Calculated properties

A surface Mo atom (bonded to 10 Mo, and to F of the adsorbate; level with the adsorbate-free surface's top heavy atom; one of 4 alike) beside intact adsorbed MoF6 on bare Mo(110) surface (coverage 0.89 per nm²) was studied in r²SCAN ΔSCF on r²SCAN+rVV10 geometries (remark: its lab check passed, but had no case like this; at best metastable, as a reacted form is lower), where its BE(Mo 3d5/2) relative to the Fermi edge with single-line experimental calibration equals 227.81 eV, its Mo 3d5/2 CLS relative to the substrate component equals -0.09 eV, its initial-state component of the Mo 3d5/2 binding energy shift with respect to the substrate line equals 0.07 eV and its Mo 3d5/2 final-state shift vs. the substrate line equals -0.16 eV.